Simulation summary

alpha-quartz SiO2 in P3221, vacancy of O next to a vacancy of Si, charge -1, spin 1/2, about C1 symmetry, nucleus: Si with 4 O at 1.60 to 1.62 Å, 6.52 Å from the atom with the most spin | HSE06 | local spin population from Voronoi analysis: 0.001 electrons | local p-channel spin population (PAW-sphere projection): 0.001 electrons
diamond cubic elemental silicon in Fd3̄m, Fᵢ–Sn_Si pair, charge 0, spin 1/2, about Cs symmetry, nucleus: Si with 4 Si at 2.33 to 2.36 Å, 5.44 Å from the atom with the most spin | PBEsol on HSE06 geometries (remark: this charge is never the stable one; probably depends on the cell's size) | local spin population from Voronoi analysis: 0.014 electrons
4H-carborundum, Hᵢ–Cl_C pair, 4H polytype, charge -1, spin 1/2, on the hexagonal site of C, about C1 symmetry, nucleus: Si with 4 C at 1.89 to 1.91 Å and 1 Si at 2.64 Å, 2.64 Å from the atom with the most spin | HSE06 | local spin population from Voronoi analysis: 0.061 electrons | local p-channel spin population (PAW-sphere projection): 0.002 electrons | d-orbital spin population in the atom's PAW sphere: 0.016 electrons
beta-trisilicon tetranitride, Au_Si, charge 0, spin 1/2, about C1 symmetry, nucleus: Si with 4 N at 1.69 to 1.74 Å, 1.69 Å from the atom with the most spin, the lower in isotropic coupling's size of 2 such | HSE06 (remark: the ground state is unsure) | local spin population from Voronoi analysis: 0.010 electrons | Ns↑ − Ns↓ in the atom's PAW sphere: -0.001 electrons | d-orbital spin population in the atom's PAW sphere: 0.008 electrons
cubic gallium monophosphide, Vac_Ga, charge 0, spin 3/2, about Td symmetry, nucleus: Ga with 4 P at 2.36 to 2.38 Å, 2.36 Å from the atom with the most spin, mean of 12 alike | HSE06 | local spin population from Voronoi analysis: 0.015 electrons | Ns↑ − Ns↓ in the atom's PAW sphere: -0.002 electrons | local p-channel spin population (PAW-sphere projection): 0.005 electrons | d-orbital spin population in the atom's PAW sphere: 0.009 electrons
monoclinic hafnium(IV) oxide in P2₁/c, Oᵢ, charge +1, spin 1/2, about C1 symmetry, nucleus: Hf with 7 O at 2.04 to 2.29 Å, 3.58 Å from the atom with the most spin | HSE06 | local spin population from Voronoi analysis: -0.003 electrons | d-orbital spin population in the atom's PAW sphere: -0.003 electrons
m-zirconium(IV) oxide, Vac_O–F_O pair, charge 0, spin 1/2, on the O site with 4 Zr at a mean 2.21 Å and the O site with 3 Zr at a mean 2.09 Å, about C1 symmetry, nucleus: Zr with 5 O at 2.11 to 2.23 Å and 1 F at 2.23 Å, with the most spin | HSE06 | local spin population from Voronoi analysis: 0.412 electrons | Ns↑ − Ns↓ in the atom's PAW sphere: 0.028 electrons | local p-channel spin population (PAW-sphere projection): 0.001 electrons | d-orbital spin population in the atom's PAW sphere: 0.265 electrons | f-projected spin magnetization within the atom's PAW sphere: 0.001 electrons
diamond-cubic germanium in Fd3̄m, Vac_Ge, at the measured lattice, charge -3, spin 1/2, about C1 symmetry, nucleus: Ge with 4 Ge at 2.46 to 2.51 Å, 5.68 Å from the atom with the most spin | DD-PBE0 on HSE06 geometries (remark: probably depends on the cell's size; sensitive to the k-mesh) | local spin population from Voronoi analysis: 0.017 electrons
sinoite (disilicon dinitride oxide), Hᵢ–Hᵢ pair, charge +1, spin 1/2, about C1 symmetry, nucleus: Si with 1 O at 1.62 Å and 3 N at 1.72 to 1.73 Å, 2.72 Å from the atom with the most spin | HSE06 (remark: this charge is never the stable one) | local spin population from Voronoi analysis: -0.002 electrons | local p-channel spin population (PAW-sphere projection): -0.001 electrons | d-orbital spin population in the atom's PAW sphere: -0.001 electrons
hexagonal gallium mononitride, Oᵢ, charge -1, spin 1/2, about Cs symmetry, nucleus: Ga with 4 N at 1.83 to 1.97 Å, 1.83 Å from the atom with the most spin | PBEsol on HSE06 geometries (remark: this charge is never the stable one) | local spin population from Voronoi analysis: 0.000 electrons